PBEsol predicts that AgZn3InSe5 (space group P1) has a me* of 0.06 m0.

LDA gives InGaV2O8 (space group C2/m) (remark: doubtful) a me* of 2.36 m0.